{"formula": "Si-N bond scission by aqueous HF in SiF3-NHSiH3 (a model cluster for Si3N4)", "case": "associative pathway, 2 additional explicit waters, etchant concentration 1 mol/L", "xc": "ωB97M-V/SMD//B3LYP-D4", "remark": "this method missed its lab check; no saddle was found, so a constrained structure stands in for it", "electronic energy ΔE of transition state 4 (Si–N bond rupture) referenced to the free reactants [kJ mol⁻¹]": -57.1}
{"formula": "H3PO4-promoted hydrolytic cleavage of the Si(NH2)2-NH bond (Si–N) in cyclic Si(NH2)2NH(SiH2NH) (a cluster model for silicon nitride) in water", "case": "associative pathway, 3 additional explicit waters, etchant concentration 1 mol/L", "xc": "ωB97M-V/SMD//B3LYP-D4", "remark": "this method missed its lab check", "electronic energy change from the separated reactants to the fourth transition state (transfer of hydrogen) [kJ mol⁻¹]": -130.6, "E(adduct INT4) − E(separated reactants) [kJ mol⁻¹]": -161.3, "ΔE_elec(TS5), H transfer, referenced to separated reactants [kJ mol⁻¹]": -151.3, "electronic energy of the sixth intermediate relative to the separated reactants (adduct) [kJ/mol]": -160.8}